* interfacial Si dangling bond (O₂Si back-bonds) at the Si(110)/SiO2 interface, 1.4 Å into the amorphous SiO2 from interface 1, total charge 0, reaction: Si-Cl + H2O → Si-OH + HCl: RPBE (remark: one path at one site in one model; not checked against measurements) reaction energy, ΔE -0.10 eV